Simulation summary

formula; symmetry; system; functional; cell volume per atom [Å³/atom]
AlO₆Sr₂Ta; P4/mmm; under biaxial strain of +1% in the (001) plane; PET-MAD-S 1.6 (machine-learned potential); 12.1